crystal & symmetry & case & theory & remark & electron effective mass m* [m_e] \\
\hline
IrRbS$_2$ & P-3m1, No. 164 & - & DFT-LDA & - & 0.41 \\
Ba2Mg2As2O & I4/mmm & - & r²SCAN & - & 0.22 \\
ZnHgCd$_3$S$_5$ & R3m, No. 160 & - & DFT-LDA & - & 0.08 \\
Rb2LiScH6 & Fm-3m & - & HSE12 & - & 0.73 \\
MoCu$_2$O$_4$ & Fd-3m, No. 227 & - & DFT-LDA & - & 1.78 \\
Al$_5$As$_3$Se$_3$ & Pmm2, No. 25 & at 2 GPa & GGA-PBEsol & doubtful & 0.30 \\
C8H12 & C2/c & at 2 GPa & r2SCAN+D3(BJ) & doubtful: two programs disagree under rVV10 & 1.23 \\
Sc3Ga2N5 & I-4m2 & - & r²SCAN & - & 0.85 \\
SnC$_2$N$_2$Se$_2$ & P-1, No. 2 & on the lattice of SnC2N2S2 & LAK & doubtful & 1.20 \\
tungsten bronze Nb$_5$LaK$_2$O$_{15}$ & - & -1.2% biaxial strain in the (001) plane & AM05 & - & 0.69 \\
C$_2$H$_4$O$_2$SSe & Pc, No. 7 & at 3 GPa & DFT-LDA & - & 0.85 \\
C$_{18}$H$_4$F$_4$N$_4$S$_4$ & P-1, No. 2 & - & r2SCAN+D3(BJ) & doubtful & 2.33 \\